Simulation summary

* zinc-blende Si0.5Ge0.5, Si-site Hg, an ordered alloy, charge +1, spin 3/2, about Td symmetry, nucleus: Ge with 4 Si at 2.40 Å, 6.08 Å from the atom with the most spin, mean of 12 alike: r²SCAN on HSE06 geometries (remark: the ground state is unsure; probably depends on the cell's size; sensitive to the k-mesh) net spin on the atom (in its Voronoi cell) 0.033 electrons
* diffusion of the pair of substitutional S and a vacancy on Si sites along the coincidence interface of tetragonal MoSi2(110) with Ti-terminated TiN(111), matched at 4:9 surface cells, rotated by 0.1°, TiN strained by 0.9% and 0.6%: DFT (PBEsol) (remark: the same calculation in r2SCAN missed its lab check; an idealized interface) migration barrier (along [-111]) 2.91 eV, migration barrier (in the plane, perpendicular to [-111]) 2.91 eV, migration barrier in the easiest direction minus the bulk's 1.79 eV, migration barrier in the easiest direction minus the bulk's, plus the segregation energy 0.06 eV
* Al(acac)(CH3)2* → Al(acac)(CH3)* + CH3* step on platinum (111), acac: acetylacetonate: harmonic transition-state theory on r²SCAN+rVV10//rev-vdW-DF2 (remark: the same calculation in rev-vdW-DF2 missed its lab check on barriers; a bond is so stretched that an adsorbate may be little more than its pieces) log10 of the forward rate constant in s⁻¹ (200 °C) 9.9, log10 of the forward rate constant in s⁻¹ (300 °C) 10.6, log10 of the forward rate constant in s⁻¹ (400 °C) 11.1
* amorphous In-Ga oxide (In:Ga = 1:2), O atom (bonded to 1 In and 2 Ga at 1.83 to 2.16 Å), defect-free, quenched sample 4: r²SCAN with semicore states (remark: such values missed their lab check; a learned potential made the glass) quadrupole coupling C_Q of ¹⁷O 5.04 MHz
* gas-phase abstraction reaction of H atoms with VCl4 to give VCl3 and HCl: transition-state theory with Eckart tunneling on PW6B95-D3(BJ)//ωB97X-D3(BJ) (remark: not checked against measurements) log10 of the rate constant in cm³ molecule⁻¹ s⁻¹ (100 °C, high-pressure limit) -10.5, log10 of the rate constant in cm³ molecule⁻¹ s⁻¹ (200 °C, high-pressure limit) -10.3, log10 of the rate constant in cm³ molecule⁻¹ s⁻¹ (300 °C, high-pressure limit) -10.2, log10 of the rate constant in cm³ molecule⁻¹ s⁻¹ (400 °C, high-pressure limit) -10.0
* β-Si3N4(0001) (θ_F = 6.0 nm⁻², θ_NH = 6.0 nm⁻²), ligand transfer F* + SiCl(CH3)3 → Cl* + SiF(CH3)3, which hands Cl to a top Si atom (originally bonded to 3 N and 1 F), lateral cell area of 1.50 nm²: r²SCAN+rVV10 length of the new Cl-Si bond in the product 2.07 Å
* amorphous Ga-Zn mixed oxide with a molar Ga-to-Zn ratio of 1:1, O atom (bonded to 1 Ga and 3 Zn; 3.60 Å from the defect) at an O vacancy holding two H (charge +2; as one H on metal and a hydroxyl; the missing O was bonded to 2 Ga and 1 Zn; nearest metals Zn at 1.7 Å, Ga at 1.8 Å, Ga at 3.0 Å, Ga at 3.1 Å and Ga at 3.6 Å): HSE06 on r²SCAN geometries (remark: such values missed their lab check; a learned potential made the glass; includes a lasting rearrangement of the glass) quadrupole coupling C_Q of ¹⁷O -3.51 MHz
* Ir_i in amorphous Ga2O3, Fermi level at the middle of the band gap: PBEsol on r²SCAN geometries (remark: not checked against measurements; a learned potential made the glass) most stable charge state 3 e
* baddeleyite (zirconia), Zr-site Sr adjacent to O-site N, charge +2, spin 1/2, on the O site with 3 Zr at a mean 2.09 Å, about C1 symmetry, nucleus: Sr with 7 O at 2.28 to 3.05 Å, part of the defect, 3.39 Å from the atom with the most spin: PBEsol on HSE06 geometries quadrupole coupling eQVzz/h of ⁸⁷Sr 125 MHz, net spin on the atom (in its Voronoi cell) 0.002 electrons
* vapor-phase ligand metathesis of TaH2(CH3)Cl2 with AlH3 giving TaH3Cl2 and AlH2(CH3): collision-limit rate theory on ωB97M-V//ωB97X-D3(BJ) (remark: not checked against measurements; no saddle was found, and the real rate may be far lower; the pair may be trapped as a complex) log10 of an upper bound on the rate constant in cm³ molecule⁻¹ s⁻¹ (100 °C, high-pressure limit) -9.4, log10 of an upper bound on the rate constant in cm³ molecule⁻¹ s⁻¹ (200 °C, high-pressure limit) -9.3, log10 of an upper bound on the rate constant in cm³ molecule⁻¹ s⁻¹ (300 °C, high-pressure limit) -9.3, log10 of an upper bound on the rate constant in cm³ molecule⁻¹ s⁻¹ (400 °C, high-pressure limit) -9.2
* tetragonal niobium trialuminide in No. 139, interstitial Cl diffusion, (001) in-plane, fastest direction overall, Cl2 gas at 1 bar, extrapolated from infinite dilution assuming no compound forms: r²SCAN + harmonic transition-state theory (remark: not checked against measurements) log10 of the permeability in atoms/(m s) (100 °C) -62.1, log10 of the permeability in atoms/(m s) (400 °C) -26.5, log10 of the permeability in atoms/(m s) (800 °C) -9.9
* SiH3Cl* → SiH2Cl* + H* on Cl-precovered, Si-terminated NbSi2(10-12) (9.1 Cl/nm²), simulation cell of 1.53 nm² in the surface plane: r²SCAN+rVV10//rev-vdW-DF2 (remark: the same calculation in rev-vdW-DF2 missed its lab check on clean surfaces' barriers; the layer has a lower arrangement that the search missed; the surface itself rearranges; counts from the reactant's rearranged layer; the top may be too high, as its layer is in a higher form than the reactant's; the search may have missed a lower arrangement of the layer; may include a further rebuilding of the surface; the barrier may be far too high, as the top wasn't joined to the reactant; no saddle, as the path falls straight to the products) energy of the proposed path's top relative to the gas-phase reactant 0.20 eV